Computed values

reaction Rh(EtCp)(cod)* + O* → Rh(EtCp)* + cyclo[CH(O)CH2CH2CHCHCH2CH2CH]* on Rh(111) precovered with 7.6 O per nm², 1.57 nm² cell, cod: 1,5-cyclooctadiene by rev-vdW-DF2 (remark: this method missed its lab check on clean surfaces' barriers; includes a transfer of charge that depends on the cell, and is probably overstated; the layer has a lower arrangement that the search missed; the barrier may be too high, as the path starts above the reactants' lowest state; the layer rearranges into a higher form than its reference, and a lower one may exist; the search may have missed a lower arrangement of the layer; only an estimate, as no saddle converged) -> E_act vs. separately adsorbed reactants 2.42 eV
the reaction MoHCp(CO)3* + O* → MoH(cyclo[CCHCHCHCH])(CO)3* + OH* on Mo(110) precovered with 11.4 O per nm², 1.75 nm² cell by rev-vdW-DF2 (remark: this method missed its lab check on clean surfaces' barriers; a bond is so stretched that an adsorbate may be little more than its pieces; it may split as it lands; the layer rearranges into a lower form than its reference; the layer has a lower arrangement that the search missed; the barrier may be far too high, as the path may not begin at the reactant's lowest pose; the layer rearranges into a higher form than its reference, and a lower one may exist) -> E_act vs. separately adsorbed reactants 2.44 eV
elementary reaction Al(C2H5)3I(ads) + ZrI3(ads) → Al(C2H5)2I(ads) + Zr(C2H5)I3(ads) on the Al-terminated (110) surface of ZrAl3 (D0_23) by RPBE//rev-vdW-DF2 (remark: a reactant or product has no intact minimum) -> E_act vs. separately adsorbed reactants 0.89 eV